Nd2As4O9 (space group P-1) by HSE (remark: 4f levels left out) → theoretical band gap 4.5 eV
Ca2AlO3Br (space group P4/nmm) by HSE → theoretical band gap 5.7 eV